First-principles data

Crystal & Space group & System & experimental value & Method & Result \\
\hline
Al$_2$SSe$_2$ & Cc & -1% biaxial strain in the (010) plane & - & GGA-PBEsol & min. optical phonon freq. at Γ (imag. as negative) 66.62 1/cm; ε$_∞$ (isotropic average) 5.889; n$_{avg}$ (long-wavelength limit, mean over directions) 2.427 \\
FrCs3Br4 & Cmmm & -1.5% biaxial strain in the (010) plane & - & HSE06 hybrid DFT & calculated direct gap E$_g$,dir 5.380 eV \\
sinoite (disilicon dinitride oxide) & - & +3.38% shear strain between [001] and [100] & Si2N2O (Cmc21): static permittivity = 6.1 (ceramic, sintered with lithium oxide additive) & GGA-PBEsol & total (electronic + ionic) dielectric constant 6.3 \\
Li2MgZnBi2 & P-4m2 & - & - & mBJ & calculated band gap 0.49 eV \\
Cd$_3$ZnS$_4$ & P$\bar{4}$3m & - & - & r2SCAN meta-GGA & calculated density 4.630 g/cm³; mean nearest-neighbour distance 2.425 Å; length of lattice vector a 5.753 Å; average nearest-neighbor distance around Cd (CN = 4) 2.539 Å \\
ZnHfF$_6$ & Fm$\bar{3}$m & - & - & HSE06 hybrid DFT & heat of formation -3.47 eV per atom \\
Pt2SeS & Fmmm & - & - & DFT-LDA & volume per atom 19.3 Å³ per atom \\
HfTa$_5$N$_6$ & P$\bar{6}$m2 & on the lattice of HfZr5N6 & - & r2SCAN+SOC & electronic DOS in a window of about ±0.4 eV centered on the Fermi energy 0.281 states/eV per atom \\
Pd$_2$CuIn & P4/mmm & - & - & HSE12s & electronic DOS in a window of about ±0.2 eV centered on the Fermi energy 0.163 states/eV per atom; mean Fermi speed 9.383 10⁵ m/s \\
MoCu$_2$Ni & P4/mmm & on the lattice of MoRu2Ni & - & HSE06 hybrid DFT & calculated band gap 0.00 eV \\
Sc$_3$GaN & Pm$\bar{3}$m & - & - & GGA-PBEsol & electronic DOS in a window of about ±0.2 eV centered on the Fermi energy 0.427 states/eV per atom; G$_{Hill}$ 93.45 GPa; Hill-averaged Young's modulus 222.6 GPa; elastic constant C$_{11}$ 260.7 GPa; elastic constant C$_{12}$ 49.62 GPa; elastic constant C$_{44}$ 86.16 GPa \\
W3Cr & Fm-3m & - & - & OFR2 & electronic DOS in a window of about ±0.2 eV centered on the Fermi energy 0.507 states/eV per atom \\